Calculated properties

With DFT (PBEsol), we obtain for a neutral Mo-site vacancy (V_Mo) (next to 1 Co, 10 Mo and 3 Ti) in intermetallic TiMo6Co in C2/m, No. 12 (24-atom cell, from the pure elements) a ΔEf of 3.22 eV.
Calculations on the (110) surface of intermetallic ZrPtPdIn in F-43m, No. 216 (6.9 Å film) with mBEEF yield an average DOS within approximately ±0.2 eV of the Fermi level of 0.521 states/eV per atom.
Calculations on intermetallic Ru3Rh2CoAl6 in Immm, No. 71 with HSE06 hybrid DFT yield a calculated bandgap of 0.00 eV.
With r2SCAN meta-GGA, we obtain for an Ir atom occupying a Bi lattice site (6-fold site) in BiO₂ in P-1 (1/12 substitution) an a of 5.119 Å, a b lattice parameter of 5.562 Å, a lattice constant c of 6.657 Å, an average of the 6 shortest interatomic distances from the doping site of 1.964 Å and a volumetric strain based on volume per atom of -2.047 %.
With DFT (PBEsol), we obtain for intermetallic MnFePdNi in P3m1, No. 156 (remark: doubtful) an E_form of 0.06 eV atom⁻¹.
Calculations on Sc incorporated on the Mo sublattice (Sc_Mo) (site 2 of 4) in Mo4SSeTe6 in P1, No. 1 (1 in 16) with r2SCAN+rVV10 yield a net magnetic moment of the simulation cell (spin only) of 0.997 μ_B and a maximum local spin moment of 0.325 μ_B.
With DFT (PBEsol), we obtain for a (010)-oriented slab of intermetallic CaPtGa2 (about 10 Å thick, with Eu for the outermost Ca) (remark: doubtful) an average DOS within approximately ±0.2 eV of the Fermi level of 0.826 states/eV per atom.
Calculations on the (100) surface of intermetallic TiWCu in P4/nmm, No. 129 (7.8 Å film) with r2SCAN meta-GGA yield a calculated bandgap of 0.00 eV.
With DFT (PBEsol), we obtain for intermetallic V5Ga3 in I-4m2, No. 119 an average DOS within approximately ±0.4 eV of the Fermi level of 0.763 states/eV per atom.
With BEEF-vdW, we obtain for HfZrTiS2Se4 in P-1, No. 2 (remark: doubtful: it includes the strain energy of another functional's geometry) an E_form of -1.33 eV atom⁻¹.
Calculations on the (10-10) surface of Hf3Ti3Ge2Si in P-62m, No. 189 (12.1 Å film) with HSE06 hybrid DFT yield a calculated bandgap of 0.00 eV.
With DFT (PBEsol), we obtain for the (10-10) surface of Cu5In in P-62m (4.0 Å film) a surface formation energy of 1.72 J m-2.